RPBE//rev-vdW-DF2 gives CO2(ads) → CO(ads) + O(ads) over CO-precovered (6.6 per nm²) Al/Co-terminated CoAl(110) (supercell area of 0.91 nm²) (remark: the layer rearranges into a higher form than its reference, and a lower one may exist; the reactant is unbound in this method, so this means little) an activation barrier from the adsorbed reactant of 0.25 eV.
r²SCAN gives 4H-SiC:Tl (P63mc, 1.56% of C sites, [Tl] = 7.6×10²⁰ cm⁻³) (neutral dopant in a periodic supercell, hexagonal site with 4 Si neighbors, undoped r2SCAN lattice parameters, 3m site symmetry, without SOC) (remark: not checked against measurements; another form is close in energy, and other methods may prefer it) a calculated mean energy of the lowest minority-spin impurity band in the gap (above the valence band edge) of 1.30 eV, a calculated bottom of the lowest minority-spin impurity band in the gap (above the valence band edge) of 1.25 eV, a calculated top of the lowest minority-spin impurity band in the gap (above the valence band edge) of 1.34 eV, a filling of the lowest minority-spin impurity band in the gap of 100 %, a share on Tl of the lowest minority-spin impurity band in the gap of 30 % and a share on Tl's neighbors of the lowest minority-spin impurity band in the gap of 26 %.
LDA gives a bilayer of WSiGeN4 (N-Si-N-W-N-Ge-N from the bottom) on WSiGeN4 (N-Ge-N-W-N-Si-N from the bottom) in AbBcBbA BaAcAaB stacking (sites lettered from the bottom, anions in capitals) (remark: not checked against measurements) an interlayer spacing between the facing atomic planes of 2.797 Å, an interlayer shear mode of rigid layers of 22.7 cm-1 and an interlayer breathing mode of rigid layers of 25.9 cm-1.
HSE06 predicts that F on O's site next to Mg on Hf's site in monoclinic HfO2 (P21/c) (charge 0, spin 1/2, on the O site with 3 Hf at a mean 2.08 Å, about C1 symmetry, nucleus: F with 1 Mg at 2.07 Å and 2 Hf at 2.14 to 2.23 Å, part of the defect, 2.72 Å from the atom with the most spin) (remark: this charge is never the stable one; in a test radical the isotropic part was over 25% off the all-electron value) has an isotropic ¹⁹F hyperfine coupling a of 4.52 MHz and an axial ¹⁹F hyperfine coupling b (A∥ = a + 2b) of 6.68 MHz.
RPBE//rev-vdW-DF2 predicts that atomic F adsorbed on Al/Rh-terminated RhAl(110) precovered with 3.0 Cl per nm² (1.01 nm² cell) (remark: the same calculation in rev-vdW-DF2 missed its lab check on clean surfaces) has an adsorption energy (negative if bound) of -4.38 eV and a change in adsorption energy from the clean surface (positive if weaker) of -0.08 eV.
BEEF-vdW on rev-vdW-DF2 geometries gives an ordered monolayer of the carboxylic acid C7H6O2 (R-COOH → RCOO* + ½ H2, R = phenyl) on (110) face of bare copper (3.19 molecules/nm², 2 per cell) (remark: not checked against measurements) a work function of the uncoated surface of 4.66 eV.
r2SCAN on HSE06 geometries gives the C_O-Zr_Si associate in alpha-quartz silicon dioxide (charge +1, spin 1/2, about C1 symmetry, nucleus: Si with 3 O at 1.60 to 1.72 Å and 1 C at 1.82 Å, 1.82 Å from the atom with the most spin) (remark: a lower, rearranged state exists; the isotropic part lacks core polarization) an isotropic ²⁹Si hyperfine coupling a of 27.4 MHz and an axial ²⁹Si hyperfine coupling b (A∥ = a + 2b) of -3.61 MHz.
DD-PBE0 on r2SCAN geometries gives an interstitial Ir atom in phosphosilicate glass with P/Si ratio 1/8 (charge state 0, ground-state site in each structural model, averaged over models) (remark: not checked against measurements; the glass is a bond-switching model) a solution energy (against a free Ir atom) of -2.11 eV.
LAK on r2SCAN geometries gives a Ga atom (with a share of the trapped electrons; neighbours O at 1.90 and 1.90 Å; nearest metal Zn at 2.55 Å; 2.42 Å from the defect) at an O vacancy holding one H (charge -1; as H on metal; the missing O was bonded to 2 In and 1 Ga; nearest metals In at 1.9 Å, In at 2.1 Å, Ga at 2.4 Å, Ga at 3.3 Å and Ga at 3.4 Å) in amorphous In-Ga-Zn oxide (In:Ga:Zn = 3:2:1) (remark: such values missed their lab check; a learned potential made the glass; it may ionize in a larger cell; metals trap two of the electrons, and in HSE06 such forms are almost never as stable as charge +1) a quadrupole coupling C_Q of ⁷¹Ga of 49.2 MHz and a field-gradient asymmetry η of 0.51.
LC-ωPBE-D3(BJ)/SMD//B3LYP-D4 predicts that the Si–O cleavage reaction SiF3–OHf(OH)3 + F⁻ in water (hafnium silicate cluster model) (3 additional explicit water molecules, 1 M etchant, associative mechanism) (remark: this method missed its lab check; the metal has fewer neighbors than in many solids, so may react far more easily than its film; the metal may hold too few waters; forms with a further bridge, which can be much lower, were left out) has a Gibbs energy barrier at 25 °C (largest rise from the reactants or any minimum reached first) of 41.6 kJ/mol and a log10 of the Eyring rate per bond in s⁻¹ (25 °C, 1 mol/L of etchant) of 5.5.
HSE06 predicts that the Al_Ge-Y_Ge associate in alpha-quartz germania (P3121) (charge -1, spin 1/2, about C1 symmetry, nucleus: Ge with 4 O at 1.72 to 1.75 Å, 3.09 Å from the atom with the most spin) has a quadrupole coupling eQVzz/h of ⁷³Ge of 23.3 MHz, a field-gradient asymmetry η of 0.69, a net spin on the atom (in its Voronoi cell) of -0.002 electrons and a net p spin on the atom (in its PAW sphere) of -0.001 electrons.
harmonic transition-state theory on RPBE//rev-vdW-DF2 predicts that Nb(CH3)3Cl2* → Nb(CH2)(CH3)2Cl2* + H* on I-precovered, Si-terminated NbSi2(10-12) (5.2 I/nm²) (supercell area of 1.53 nm²) (remark: may be too fast, as any rise to the separated fragments isn't counted; the reactant is unbound in this method, so this means little) has a log10 of the forward rate constant in s⁻¹ (200 °C) of -7.8, a log10 of the forward rate constant in s⁻¹ (300 °C) of -4.5 and a log10 of the forward rate constant in s⁻¹ (400 °C) of -2.2.